First-principles data

We ran HSE06@PBE on InAlS3 (space group R-3) and found that its theoretical VBM–CBM gap is 2.37 eV.
We ran PBE on Pb6W2O10Br3Cl (space group Amm2) and found that its hole effective mass (harmonic mean over directions) is 0.973 mₑ.
When PdNi (space group P-3m1) is calculated with SevenNet-l3i5 (machine-learned potential), the cell volume per atom is 13.6 Å3/atom.
We ran PET-MAD-S 1.6 (machine-learned potential) on SrAg2Si2 (space group I4/mmm) (+2% biaxial strain in the (001) plane) and found that its wavenumber of the lowest-lying optical phonon at the Brillouin zone centre (negative if imaginary) is 80.08 1/cm.